Simulation summary

According to r2SCAN, ZrTa5C6 (P-3m1) (+2% uniaxial strain along [11-20]) has a density of states within about 0.4 eV of the Fermi energy of 0.288 states/eV per atom, a ΔE vs. the undeformed cell of 7.049 meV atom⁻¹ and a uniaxial stress σ (positive in tension) of 9.701 GPa.

According to LDA, ordered Ta0.5Nb0.5C (Pmm2, No. 25) has a density of states within about 0.4 eV of the Fermi energy of 0.745 states/eV per atom.

According to PBEsol, TaSi5C5Sn (Cm) has a density of states within about 0.4 eV of the Fermi energy of 0.190 states/eV per atom.

According to PBE, TiTaW2Co12 (Amm2, No. 38) has a density of states within about 0.4 eV of the Fermi energy of 0.932 states/eV per atom.